| compound | system | method | remark | core-level Hf 4f7/2 binding energy (from the vacuum level of the adsorbate-free surface, calibrated to one measured line) [eV] |
|---|---|---|---|---|
| surface-hydroxylated m-HfO2(-111) (2.3 OH_t and 2.3 OH_br per nm²) | surface Hf atom (bonded to 6 O, and to Si of the adsorbate; 1.8 Å below the adsorbate-free surface's top heavy atom) beside intact adsorbed SiF2, coverage 0.76 per nm² | HSE06 ΔSCF on r2SCAN+rVV10 geometries | its lab check passed, but had no case like this; its calibration, in a metal, may not carry over; less sure for a transition metal in a compound | 21.16 |